Computed values

r²SCAN run on Be3 S2 Se4 Zn3 (P1, No. 1) finished: magnetization M = 0.0 μB/atom
r²SCAN run on Ba1 O4 Ra1 Si1 (Pnma, No. 62) finished: magnetization M = 0.0 μB/atom
r²SCAN run on Ag6 K1 La1 O12 Sc3 Ta1 (P312, No. 149), (2-1-11) slab finished: surface energy = 0.8 J m⁻²
r2SCAN+rVV10 run on Cu2 Ni1 S5 W1 (P-3m1, No. 164) finished: formation enthalpy = -0.4 eV/atom
r²SCAN run on O5 Sr1 Te1 Ti1 (P-1, No. 2) finished: magnetization M = 0.0 μB/atom
r2SCAN+U run on Ni3 O5 V1 (Pca2₁, No. 29) finished: formation enthalpy = -1.6 eV/atom
r²SCAN run on Al1 C2 Li1 N4 (Pbcn, No. 60) finished: magnetization M = 0.0 μB/atom
r²SCAN run on Cd2 O4 Si1 (I4/mmm, No. 139) finished: calculated energy band gap = 1.3 eV